DFT results

vdW-DF-C09 run on PbGeBr6 (P312) finished: cell volume per atom = 32.8 Å³ per atom
r²SCAN run on Pd3Lu (Pm-3m) (remark: doubtful: it includes the strain energy of another functional's geometry) finished: formation energy per atom = -0.92 eV/atom
PET-OMAD-S+D3(BJ) (machine-learned potential) run on ZrHfS2Se2 (P-3m1), (0001) biaxial strain, ε = -1% (remark: without LO-TO splitting) finished: highest Γ-point phonon frequency = 324 cm^-1
GGA-PBEsol run on In6P5As (C222), (001) biaxial strain, ε = +2% finished: longest In–neighbour distance in the first coordination sphere = 2.627 Å, relative change in the (001) interplanar spacing = -2.280 %
GGA-PBEsol run on Mo2S3Se, sheet finished: electron band mass = 0.52 m_0
LAK run on MnSe2O6 (P2_1/c), +3% strain along [001], no Poisson relaxation finished: magnetic moment = 0.33 μB per atom
EAM (force field) run on AlNi (P4/mmm), cell parameters taken from TiAl finished: bulk modulus B = 45 GPa; vs measured: unstrained AlNi (Pm-3m): bulk modulus = 166 GPa
SevenNet-0 (machine-learned potential) run on K4AgAuSbP (Cm) finished: bulk modulus B = 17 GPa
GGA-PBEsol run on FeAs4 (C2/c), +4.5% biaxial strain in the (100) plane finished: longest As–neighbour distance in the first coordination sphere = 2.648 Å, relative change in the (100) interplanar spacing = -2.351 %
PET-MAD-S 1.6 (machine-learned potential) run on ordered W0.6Mo0.4Si2 (Fmmm), +3% uniaxial strain parallel to [100] finished: strain energy per atom = 15.36 meV/atom, uniaxial normal stress (compression negative) = 11.98 GPa
MACE-MPA-0 (machine-learned potential) run on PbMgRh2Li4 (R3m) finished: cell volume per atom = 16.1 Å³ per atom
HSE06@PBE run on ZnMgGe2O6 (Pmc2_1) finished: theoretical band gap Eg = 3.83 eV
revPBE run on Sn2SiGeO8 (Cmmm) finished: theoretical min. direct gap = 1.591 eV
LDA run on rutile SnO2 (P42/mnm) (remark: doubtful) finished: average high-frequency dielectric constant = 4.468, long-wavelength refractive index n∞ averaged over polarisation directions = 2.114; vs measured: electronic permittivity = 3.92 (rutile, low temperature), refractive index = 2.006 (rutile)
GGA-PBE run on SnHfSr2O6 (Fm-3m), under 4.5 GPa finished: electron band mass = 0.35 m_0
GGA-PBE run on t-HfO2, (110) biaxial strain, ε = -3% finished: cell parameter a = 3.557 Å, unit-cell edge length c = 5.072 Å, calculated density = 10.90 g cm⁻³, mean nearest-neighbor separation = 2.063 Å, shortest Hf nearest-neighbour distance = 2.063 Å, longest Hf–neighbour distance in the first coordination sphere = 2.063 Å; vs measured: unstrained HfO2 (phase not stated): density = 10.2 g/cm³